First-principles data

With r²SCAN, we obtain for an H atom (neighbours Ga at 1.65 Å (which has 3 O), Ga at 1.80 Å (4 O); nearest O at 2.61 and 2.64 Å) at an O vacancy holding one H (charge -1; as H on metal; the missing O was bonded to 1 In and 2 Ga; nearest metals Ga at 1.9 Å, Ga at 1.9 Å, Zn at 3.0 Å, Ga at 3.1 Å and Ga at 3.2 Å) in amorphous multicomponent oxide with In, Ga and Zn cations in a mole ratio of 1:2:1 (remark: such values missed their lab check, which had only other elements; a learned potential made the glass; it may ionize in a larger cell; metals trap two of the electrons, and in HSE06 such forms are almost never as stable as charge +1; includes a lasting rearrangement of the glass) a NQCC C_Q for ²H of 0.076 MHz and a quadrupole asymmetry parameter η of 0.29.
With transition-state theory on ωB97M-V//r2SCAN+rVV10, we obtain for the reaction AsH3(g) + Cl* → AsH2* + HCl(g) (exchange with a surface group; the two bonds swap partners) at a surface Ge atom on chlorine-terminated Ge(110) surface (periodic surface cell, 1.36 nm²) (remark: not checked against measurements; includes the strain of a crowded layer) a base-10 logarithm of the per-site rate (s⁻¹, per free site) of barrier crossing from the gas at 1 Torr and 300 °C of -16.7, a base-10 logarithm of the per-site rate (s⁻¹, per free site) of barrier crossing from the gas at 1 Torr and 400 °C of -13.9, a base-10 logarithm of the per-site rate (s⁻¹, per free site) of barrier crossing from the gas at 1 Torr and 500 °C of -11.9, a log10(k/s⁻¹) from the adsorbed state at 300 °C of -9.2 and a log10(k/s⁻¹) from the adsorbed state at 400 °C of -6.2.
With r2SCAN+rVV10//rev-vdW-DF2, we obtain for Al(N(CH3)2)2Cp adsorbed on Al/Cu-terminated θ-CuAl2(101) (remark: the same calculation in rev-vdW-DF2 missed its lab check on binding energies; the surface itself rearranges) a Gibbs adsorption energy within the harmonic approximation at 200 °C and 10 Pa of -1.00 eV, a Gibbs adsorption energy within the harmonic approximation at 300 °C and 10 Pa of -0.67 eV and a Gibbs adsorption energy within the harmonic approximation at 400 °C and 10 Pa of -0.34 eV.
With HSE06, we obtain for O on a lattice site (OSi) in diamond cubic Si (total magnetic moment 1 μB for q = +1 and 0 μB for q = 0) (remark: it has rearranged away from the named sites; a lower electronic state was found; such energies were too low in their lab check) a vertical emission energy for recombination of a conduction band electron with the defect in charge state +1 of 0.70 eV and a vertical absorption energy for exciting a valence band electron to the defect at charge +1 of 0.44 eV.
Calculations on a single H atom trapped in an O vacancy in low-density amorphous InGaZnO4 (5.24 g cm⁻³) (averaged over sites) with HSE06 (relaxed in HSE06) + transition-state theory with r2SCAN prefactors (remark: a learned potential made the glass; not checked against measurements) yield a log10(rate/s⁻¹) at T = 250 °C, metal-bound H hopping to another metal by the lowest-barrier path, charge +1 of 0.8.
With HSE06-D3(BJ)//r2SCAN+rVV10, we obtain for the reaction Ca* + 2 F* + 2 CO(g) → Ca vacancy + CaF2(CO)2(g) at a top Ca atom (originally bonded to 7 F) on CaF2(111) (1.52 nm² cell) (remark: not checked against measurements) a ΔE_rxn per atom removed (overall reaction) of 5.77 eV.
Calculations on a Si dangling bond (backed by two Si and one O) with added NH2 near the interface of HfO2/SiO2 on Si(001) (0.5 Å deep in Si, interface 4, bottom Si(001)/SiO2 interface) with HISS (remark: one site in one model; the site was built around H, so may be tight; a lower structure may be missing; its depth differs with its charge; not checked against measurements) yield an EB vs. free NH2 radical, positive if bound, constant charge 0 of 4.37 eV, a NH2 removal energy to a free NH2 radical with EF at the silicon valence-band maximum of 4.02 eV, a ΔEb (positive if bound) vs. free •NH2, EF = (E_VBM + E_CBM)/2 of Si of 4.37 eV and a NH2 binding energy vs. the free radical, positive when bound, EF at the Si CBM of 4.37 eV.
Calculations on the etch step *TiF2 + *O + HF(g) + H2O(g) → *TiF2-F + *O-H + H2O(g) (HF splitting its H-F bond over TiF2 and O, with H2O as the proton's relay) on TiO2(110) (rutile, fluorinated, terminal F: 5.2 nm⁻², bridging F: 5.2 nm⁻²) (1.15 nm² cell, site where one titanium atom initially has bonds of 1.86, 1.90, 1.90 and 2.02 Å to oxygen and 1.97 and 1.97 Å to fluorine) with HSE06-D3(BJ)//r2SCAN+rVV10 (remark: not checked against measurements; a better way to the gas may need less; sensitive to the slab's thickness; the product is barely a minimum; the surface is metastable, as it has a lower form) yield a desorption energy of the volatile product of 0.58 eV.